DFT results

Crystal	System	Method	Remark	Shortest bond from adsorbate C to surface Zn [Å]	Shortest bond from adsorbate C to surface O [Å]	Largest change in C-C bond length on adsorption [Å]	Largest change in C-H bond length on adsorption [Å]
C2H4 adsorbed on hydroxylated wurtzite ZnO(0001), with 5.6 bridging OH per nm²	coverage 0.92 per nm², intact	r2SCAN+rVV10	the slab has an unscreened polarization field; a bond of the surface opens	2.01	1.45	0.194	0.016